[DFT-r2SCAN] YMn₂GeC [Cmcm, #63], spins ferromagnetic (remark: doubtful: it includes the strain energy of another functional's geometry): heat of formation = -0.43 eV/atom
[WC] AuNiO2 [P-4m2], +1.2% uniaxial strain along [110]: average DOS within approximately ±0.2 eV of the Fermi level = 0.683 states/eV per atom
[DFT-r2SCAN] La₃SnVO₈ [Cmcm, #63]: calculated k-mesh bandgap (can be wider than the actual bandgap, values under 0.1 eV given as 0) = 2.14 eV
[DFT-PBEsol] Pd3Sn [P-6m2], +2.4% biaxial strain in the (0001) plane: average DOS within approximately ±0.2 eV of the Fermi level = 0.698 states/eV per atom, mean magnitude of the group velocity on the Fermi surface = 3.867 10⁵ m/s